modified-fluorite ruthenium(IV) oxide, Bi replacing Ru, doped with 12.5% bismuth by HISS => D(E) averaged from about 0.4 eV below to about 0.4 eV above E<sub>F</sub> 0.183 states/eV per atom
Ca-Zn compound CaZn (Cmcm, #63), neutral interstitial C, supercell of 24 atoms by DFT-PBEsol => D(E) averaged from about 0.4 eV below to about 0.4 eV above E<sub>F</sub> 0.702 states/eV per atom
Ti-Nb-Pd compound Ti<sub>2</sub>NbPd<sub>8</sub> (P-1, #2), Au replacing Pd (site 1 of 4), 1 out of 24 by BEEF-vdW => D(E) averaged from about 0.4 eV below to about 0.4 eV above E<sub>F</sub> 0.622 states/eV per atom
Pd<sub>15</sub>SeTe<sub>16</sub> (P-3m1, #164) by AM05 => D(E) averaged from about 0.4 eV below to about 0.4 eV above E<sub>F</sub> 0.539 states/eV per atom
Ge<sub>5</sub>Si<sub>5</sub>C<sub>2</sub> (P1, #1), Ga replacing Si (site 5 of 5), 1 out of 10 by GFN1-xTB (tight binding) => D(E) averaged from about 0.4 eV below to about 0.4 eV above E<sub>F</sub> 0.186 states/eV per atom
Mn2Pt3Ni5 (P4/mmm), Pd substituting for Ni (site 2 of 3), 10% Pd by MS-B86bl => D(E) averaged from about 0.4 eV below to about 0.4 eV above E<sub>F</sub> 0.909 states/eV per atom, spin polarization ratio near the Fermi energy -20.95 %, total magnetic moment per cell 23.82 μB, maximum spin magnetic moment on a single atom 3.691 μB
zirconium cobalt boride (ZrCo<sub>3</sub>B<sub>2</sub>) (R-3m, #166), Y replacing Zr (site 1 of 2), 1 out of 6 by r2SCAN+rVV10+SOC => D(E) averaged from about 0.4 eV below to about 0.4 eV above E<sub>F</sub> 0.534 states/eV per atom
Y-Cu-Ga compound Y<sub>2</sub>CuGa (P4/mmm, #123) by DFT-PBEsol => D(E) averaged from about 0.4 eV below to about 0.4 eV above E<sub>F</sub> 0.722 states/eV per atom